Computed values

Crystal & Space group & Method & Calculated bandgap [eV] \\
\hline
Rb2TlScBr6 & No. 148 & HSE06 hybrid DFT & 3.99 \\
HfZr2Ni & No. 63 & r2SCAN meta-GGA & 0.00 \\